Calculated properties

- CoMnO3 [R-3]: HSE maximum absolute site-projected moment within Mn spheres 2.60 μ_B, maximum absolute site-projected moment within Co spheres 2.57 μ_B
- Sn$_{5}$GeSe$_{6}$ [C2/m]: r2SCAN+rVV10 calculated band-gap energy (incl. SOC) 0.15 eV
- ZrTa$_{2}$C$_{3}$ [Immm]: r²SCAN mean atoms-in-molecules (AIM) charge on Zr 1.97 e, mean atoms-in-molecules (AIM) charge on Ta 2.01 e, mean atoms-in-molecules (AIM) charge on C -2.00 e
- Nb$_{5}$Ru$_{10}$AlB$_{4}$ [P4/m]: r²SCAN volume-normalised absorption cross-section of a small spherical particle in water over 400–700 nm 6.5 μm²/μm³, volume-normalised absorption cross-section of a small spherical particle in water over 700–1350 nm 2.1 μm²/μm³
- HfCrAl [Amm2]: r²SCAN Hf 5d electron count per atom (filled states) 3.0, E$_{F}$-referenced center of mass of the occupied Hf 5d partial DOS -1.77 eV, Cr 3d electron count per atom (filled states) 5.0, E$_{F}$-referenced center of mass of the occupied Cr 3d partial DOS -1.91 eV, Al 3p electron count per atom (filled states) 2.4, E$_{F}$-referenced center of mass of the occupied Al 3p partial DOS -3.08 eV
- YPd$_{9}$Bi$_{2}$ [P4/mmm]: r²SCAN perceptual lightness L* 82, a* 0.00, CIE b* 3, C* value in CIELAB color space 3
- Ag$_{3}$SnF$_{8}$ [C222]: HSE maximum absolute site-projected moment within Ag spheres 0.48 μ_B, maximum absolute site-projected moment within F spheres 0.13 μ_B
- K$_{4}$Ni$_{3}$F$_{10}$ [I4/mmm]: r2SCAN+U energy above hull (E$_{hull}$) 0.0 meV/atom, ρ 3.70 g/cm³
- CdPuO$_{4}$(OH)$_{2}$ [P1]: HSE calculated bandgap 2.5 eV
- Zr$_{6}$Co$_{2}$Ir [Immm]: r²SCAN mean Bader atomic volume of zirconium 16.9 Å^3, mean Bader atomic volume of cobalt 19.1 Å^3, mean Bader atomic volume of iridium 30.8 Å^3
- W$_{4}$Mo$_{3}$ [I4/mmm]: r²SCAN volume-normalised absorption cross-section of a small spherical particle in water over 400–700 nm 9.5 μm²/μm³, volume-normalised absorption cross-section of a small spherical particle in water over 700–1350 nm 5.2 μm²/μm³
- RbPaOSe$_{2}$ [P2$_{1}$/m]: r2SCAN+rVV10 shifted to the HSE06 gap long-wavelength refractive index 2.19, electronic dielectric constant 4.81, refractive index n (λ = 589 nm) 2.34, zero-frequency electronic birefringence Δn(0) 0.307, birefringence Δn at 589 nm 0.418, Abbe number 9.8
- C$_{12}$H$_{14}$N$_{2}$NiO$_{4}$ [C2/c]: r2SCAN+rVV10 Ni quadrupolar coupling magnitude 4.53 MHz, highest pure quadrupole resonance frequency of nickel 2.27 MHz
- Y$_{2}$O$_{2}$IBr [P4mm]: r2SCAN shifted to the HSE06 gap + spin-orbit coupling threshold energy for direct absorption of 1 per micrometer 4.99 eV, calculated onset energy in excess of the band gap E$_{g}$ 0.60 eV, threshold energy for direct absorption of 10 per micrometer 5.42 eV, α$_{direct}$ at λ = 589 nm 0.00 per μm, ideal solar cell efficiency η (thickness L = 0.5 μm, direct absorption) 0.0 %
- Ba6ZrS8 [Fm-3m]: r2SCAN+rVV10 E$_{f}$ -2.3 eV/atom
- digallium pentatelluride [Cmc2$_{1}$]: r2SCAN+rVV10 mean atoms-in-molecules (AIM) charge on Ga 0.69 e, mean atoms-in-molecules (AIM) charge on Te -0.27 e
- Ta$_{2}$CoB$_{2}$ [Immm]: r²SCAN plasma energy 3.06 eV, root-mean-square Fermi velocity 3.23 ×10⁵ m/s, product of electrical resistivity ρ and carrier mean free path λ 18.0 ×10⁻¹⁶ Ω m², smallest principal plasma frequency 2.27 eV, highest plasma frequency ω$_{p}$ in any direction 3.87 eV, ρλ along the most favorable axis 12.0 ×10⁻¹⁶ Ω m²
- LiAg$_{4}$F$_{5}$ [I4]: r2SCAN shifted to the HSE06 gap refractive index at 589 nm (E ⊥ c) 2.15, RI at 589 nm (along c) 2.26
- Mn$_{2}$Ni$_{3}$Si [P6$_{3}$/mmc]: r²SCAN magnetization M 0.0 Bohr magnetons per atom
- Li4GaBr5 [P3m1]: r2SCAN+rVV10 splitting of the top two valence bands 0.59 eV
- Ni$_{2}$Ga$_{2}$Si [P-3m1]: r²SCAN mean Bader atomic volume of nickel 12.3 Å^3, mean Bader atomic volume of gallium 13.6 Å^3, mean Bader atomic volume of silicon 13.4 Å^3
- barium aluminosilicate [P-3]: r²SCAN mean atoms-in-molecules (AIM) charge on Ba 1.71 e, mean atoms-in-molecules (AIM) charge on Al 2.58 e, mean atoms-in-molecules (AIM) charge on Si 3.33 e, mean atoms-in-molecules (AIM) charge on O -1.69 e
- Y$_{6}$PtAg$_{5}$ [Cmmm]: r²SCAN 44 component of the elastic stiffness tensor in Voigt notation 33.8 GPa, 55 component of the elastic stiffness tensor in Voigt notation 33.4 GPa, 66 component of the elastic stiffness tensor in Voigt notation 27.2 GPa
- AuIn [Cmcm]: r²SCAN modulus of rigidity 19.3 GPa, E-modulus 53.8 GPa, Poisson coefficient 0.39, ρ 12.3 g/cm³, B 78.5 GPa, A^U 4.0